r²SCAN predicts that a nanosheet of Mo6NS11Se12Ta6 has a N(E) within ~0.4 eV of EF of 0.432 states/eV per atom.
HSE06 gives Ta substituting for Zn in Cu2ZnGeTe4 in I-42m (1 in 4) a substitution energy E_sub of 2.31 eV.
PBEsol predicts that CuNi3SbSn2 (010) in Cm, No. 8 (9.9 Å thin film) has a N(E) within ~0.2 eV of EF of 0.623 states/eV per atom.
r²SCAN predicts that the (110) surface of CdSnBi2 in I-42d (9.5 Å film) has a surface energy per unit area of 0.35 J/m2.
r²SCAN predicts that PPt3Sr in C2/m, No. 12 (remark: doubtful: the cell's symmetry or starting geometry may have kept it from a lower structure) has a N(E) within ~0.4 eV of EF of 0.383 states/eV per atom.
SevenNet-l3i5 (machine-learned potential) gives a neutral Na vacancy in NaGeCl3 in R3c (30-atom cell, from the pure elements) a defect formation energy of 3.01 eV.
HSEsol gives Ag4Ti in I4/m, No. 87 a calculated energy gap of 0.00 eV.
HISS gives Sc4SiTe3 in I4/mmm a N(E) within ~0.4 eV of EF of 0.352 states/eV per atom.